Task: estimate the DFT (r2SCAN) result for tetragonal AlV2Zn (P4/mmm) (remark: elastically unstable).
Answer: 11 component of the elastic stiffness tensor in Voigt notation 253 GPa, 12 component of the elastic stiffness tensor in Voigt notation 9.7 GPa, 13 component of the elastic stiffness tensor in Voigt notation 82.1 GPa, 33 component of the elastic stiffness tensor in Voigt notation 210 GPa, 44 component of the elastic stiffness tensor in Voigt notation 122 GPa and 66 component of the elastic stiffness tensor in Voigt notation -20.1 GPa

Task: estimate the r2SCAN+U result for triclinic BaCaCo2F8 (P-1).
Answer: average volume per atom 15 A^3/atom

Task: estimate the DFT (r2SCAN) result for orthorhombic Ni3PtV2 (Pmm2).
Answer: computed band gap E_g 0.0 eV

Q: What does DFT (r2SCAN) give for orthorhombic CuInO5P (Pnma)?
A: The net magnetization is 0.0 μ_B/atom.

Task: estimate the r2SCAN+rVV10 result for KTl4Cl5 (Immm).
Answer: m_e* 0.56 m_0

Q: What does DFT (r2SCAN) give for monoclinic Au11BaNi (C2/m)?
A: The DOS at the Fermi level (SOC included) is 0.32 per eV per atom.

Q: What does r2SCAN+U give for pyroxene Ge2LiO6V?
A: The mean atomic spin moment of vanadium including its induced spin density is 2 μ_B.

Task: estimate the r2SCAN+rVV10 result for trigonal Cd2Cl9Cs3Ge (P-3m1).
Answer: per-atom electron population of the occupied Cs(5p) states 6.0, centre of gravity of the occupied Cs 5p states with respect to the top of the valence band -7.14 eV, per-atom electron population of the occupied Cd(4d) states 10, centre of gravity of the occupied Cd 4d states with respect to the top of the valence band -7.89 eV, per-atom electron population of the occupied Ge(4s) states 1.9 and centre of gravity of the occupied Ge 4s states with respect to the top of the valence band -5.86 eV